Simulation summary

## MgF$_2$(100)/WC(10$\bar{1}$0)
r²SCAN+rVV10 results
remark: this method missed its lab check
bulk-crystal DC dielectric constant of the film material in the thickness direction: 5.29
bulk electronic dielectric constant of the film material normal to the interface: 1.96